Calculated properties

Si₂Bi₂Se in P2/m
functional: PET-MAD, harmonic, on a structure that the potential relaxed and DFT didn't
lowest Γ-point optical phonon frequency from a machine-learned potential (negative if imaginary): 4 cm-1
ω_max(Γ) (MLIP, no LO-TO splitting): 517 cm-1
lowest cell-doubling zone-boundary phonon frequency (MLIP, imaginary modes shown as negative): 2 cm-1
most negative phonon frequency (MLIP, 0 if no imaginary modes): 0 cm-1
upper limit of the phonon spectrum predicted by an ML potential: 517 cm-1
⟨ωph⟩ (ML potential): 182 cm-1

NiSi₂O₅ in P2/c
functional: PET-OMat, harmonic, on a structure that the potential relaxed and DFT didn't
lowest Γ-point optical phonon frequency from a machine-learned potential (negative if imaginary): 81 cm-1
ω_max(Γ) (MLIP, no LO-TO splitting): 1149 cm-1
lowest cell-doubling zone-boundary phonon frequency (MLIP, imaginary modes shown as negative): 58 cm-1
most negative phonon frequency (MLIP, 0 if no imaginary modes): 0 cm-1
upper limit of the phonon spectrum predicted by an ML potential: 1249 cm-1
⟨ωph⟩ (ML potential): 486 cm-1

Ga₃La₅Ba in P4
functional: PET-OMat, harmonic, on a structure that the potential relaxed and DFT didn't
lowest Γ-point optical phonon frequency from a machine-learned potential (negative if imaginary): -21 cm-1
ω_max(Γ) (MLIP, no LO-TO splitting): 169 cm-1
lowest cell-doubling zone-boundary phonon frequency (MLIP, imaginary modes shown as negative): -21 cm-1
most negative phonon frequency (MLIP, 0 if no imaginary modes): -21 cm-1
upper limit of the phonon spectrum predicted by an ML potential: 169 cm-1

GeWO₅ in P-1
functional: PET-MAD, harmonic, on a structure that the potential relaxed and DFT didn't
lowest Γ-point optical phonon frequency from a machine-learned potential (negative if imaginary): 31 cm-1
ω_max(Γ) (MLIP, no LO-TO splitting): 1016 cm-1
lowest cell-doubling zone-boundary phonon frequency (MLIP, imaginary modes shown as negative): 15 cm-1
most negative phonon frequency (MLIP, 0 if no imaginary modes): 0 cm-1
upper limit of the phonon spectrum predicted by an ML potential: 1039 cm-1
⟨ωph⟩ (ML potential): 412 cm-1

Y₂Ba₃P₄ in C2/c
functional: PET-MAD, harmonic, on a structure that the potential relaxed and DFT didn't
lowest Γ-point optical phonon frequency from a machine-learned potential (negative if imaginary): 46 cm-1
ω_max(Γ) (MLIP, no LO-TO splitting): 303 cm-1
lowest cell-doubling zone-boundary phonon frequency (MLIP, imaginary modes shown as negative): 30 cm-1
most negative phonon frequency (MLIP, 0 if no imaginary modes): 0 cm-1
upper limit of the phonon spectrum predicted by an ML potential: 314 cm-1
⟨ωph⟩ (ML potential): 151 cm-1

Zn2TiMoN4 in R3m
functional: PET-MAD, harmonic, on a structure that the potential relaxed and DFT didn't
lowest Γ-point optical phonon frequency from a machine-learned potential (negative if imaginary): 52 cm-1
ω_max(Γ) (MLIP, no LO-TO splitting): 809 cm-1
lowest cell-doubling zone-boundary phonon frequency (MLIP, imaginary modes shown as negative): 33 cm-1
most negative phonon frequency (MLIP, 0 if no imaginary modes): 0 cm-1
upper limit of the phonon spectrum predicted by an ML potential: 811 cm-1
⟨ωph⟩ (ML potential): 381 cm-1

Pa2CrSi2 in Immm
functional: PET-OMat, harmonic, on a structure that the potential relaxed and DFT didn't
lowest Γ-point optical phonon frequency from a machine-learned potential (negative if imaginary): 103 cm-1
ω_max(Γ) (MLIP, no LO-TO splitting): 418 cm-1
lowest cell-doubling zone-boundary phonon frequency (MLIP, imaginary modes shown as negative): 63 cm-1
most negative phonon frequency (MLIP, 0 if no imaginary modes): 0 cm-1
upper limit of the phonon spectrum predicted by an ML potential: 423 cm-1
⟨ωph⟩ (ML potential): 205 cm-1

SmCoSi2 in Cmcm
functional: a learned potential, harmonic, on a structure that the potential relaxed and DFT didn't
lowest Γ-point optical phonon frequency from a machine-learned potential (negative if imaginary): 61 cm-1
ω_max(Γ) (MLIP, no LO-TO splitting): 419 cm-1
lowest cell-doubling zone-boundary phonon frequency (MLIP, imaginary modes shown as negative): 60 cm-1
most negative phonon frequency (MLIP, 0 if no imaginary modes): 0 cm-1
upper limit of the phonon spectrum predicted by an ML potential: 419 cm-1
⟨ωph⟩ (ML potential): 218 cm-1

CuSc2O4 in P4/ncc
functional: PET-OMat, harmonic, on a structure that the potential relaxed and DFT didn't
lowest Γ-point optical phonon frequency from a machine-learned potential (negative if imaginary): 113 cm-1
ω_max(Γ) (MLIP, no LO-TO splitting): 605 cm-1
lowest cell-doubling zone-boundary phonon frequency (MLIP, imaginary modes shown as negative): 77 cm-1
most negative phonon frequency (MLIP, 0 if no imaginary modes): 0 cm-1
upper limit of the phonon spectrum predicted by an ML potential: 606 cm-1
⟨ωph⟩ (ML potential): 335 cm-1

Cu₃Ru₂ in P2/m
functional: PET-MAD, harmonic, on a structure that the potential relaxed and DFT didn't
lowest Γ-point optical phonon frequency from a machine-learned potential (negative if imaginary): 5 cm-1
ω_max(Γ) (MLIP, no LO-TO splitting): 276 cm-1
lowest cell-doubling zone-boundary phonon frequency (MLIP, imaginary modes shown as negative): 3 cm-1
most negative phonon frequency (MLIP, 0 if no imaginary modes): 0 cm-1
upper limit of the phonon spectrum predicted by an ML potential: 276 cm-1
⟨ωph⟩ (ML potential): 172 cm-1

ZnHfSi₂ in P4/nmm
functional: a learned potential, harmonic, on a structure that the potential relaxed and DFT didn't
lowest Γ-point optical phonon frequency from a machine-learned potential (negative if imaginary): 93 cm-1
ω_max(Γ) (MLIP, no LO-TO splitting): 343 cm-1
lowest cell-doubling zone-boundary phonon frequency (MLIP, imaginary modes shown as negative): 57 cm-1
most negative phonon frequency (MLIP, 0 if no imaginary modes): 0 cm-1
upper limit of the phonon spectrum predicted by an ML potential: 366 cm-1
⟨ωph⟩ (ML potential): 212 cm-1

Ag₂OF in Pbam
functional: PET-MAD, harmonic, on a structure that the potential relaxed and DFT didn't
lowest Γ-point optical phonon frequency from a machine-learned potential (negative if imaginary): -6 cm-1
ω_max(Γ) (MLIP, no LO-TO splitting): 516 cm-1
lowest cell-doubling zone-boundary phonon frequency (MLIP, imaginary modes shown as negative): -43 cm-1
most negative phonon frequency (MLIP, 0 if no imaginary modes): -43 cm-1
upper limit of the phonon spectrum predicted by an ML potential: 528 cm-1